Simulation summary

In₂Mg₃Se₆ (#146)
functional: r²SCAN+rVV10
ΔHf: -1.08 eV atom⁻¹

TlCeSe2 (R-3m)
functional: r²SCAN+rVV10
electron DOS mass mde: 18 m0
conduction band effective density of states Nc at 300 K: 1.9e+21 per cm³
CB1–CB2 separation within the CBM spin channel: 0.00 eV
valence band DOS mass: 26 m0
effective density of states in the valence band at 300 K: 3.4e+21 per cm³
energy separation to the next valence band of the same spin: 0.61 eV